Calculated properties

[NbO(O$_2$)(OH)$_2$(H$_2$O)$_2$]⁻ in aqueous solution, distorted pentagonal bipyramidal, singlet, ligand bound by 2 O; ligand, in any protonation state: peroxide by B3LYP-D4/C-PCM with no outer waters -> Nb–O bond distance to the ligand 2.004 angstrom, Nb–O(oxo) bond distance 1.759 angstrom, Nb–O(hydroxo) bond length 2.046 angstrom, shortest Nb–O$_w$ bond distance 2.321 angstrom, longest Nb–water bond distance 2.498 angstrom
gaseous IrFCl, name: chlorofluoroiridium by binary-encounter-Bethe (BEB) theory on Hartree-Fock orbitals with an ωB97M-V threshold (remark: not checked against measurements; Hartree-Fock's electronic state may differ from DFT's) -> σ$_{ion}$ (total, electron impact, 100 eV) 8.34 Å², σ$_{ion}$ (total, electron impact, 200 eV) 7.01 Å², σ$_{ion}$ (total, electron impact, 500 eV) 4.32 Å², σ$_{ion}$ (total, electron impact, 1000 eV) 2.68 Å²